Calculated properties

optB88-vdW//r2SCAN+rVV10 run on a-Si₃N₄ with 4.3 NH₂/nm² and 4.3 NH/nm², reaction N-H* + HfCp(NMe2)3 → N-Hf(C5H5)(NMe2)2* + HNMe2 (HfCp(NMe2)3 = (cyclopentadienyl)tris(dimethylamido)hafnium) at a full inhibitor layer of acetic acid (bound by AcOH + NH2* → C2H3O2* + NH3; 4.3 per nm²), 1.16 nm² supercell (remark: not checked against measurements; its edge-sharing tetrahedra may be unusually reactive; one patch of a glass that a learned potential made; the slab has a lower form) finished: reaction energy to the fully separated products, referenced to the separated reactants = 0.25 eV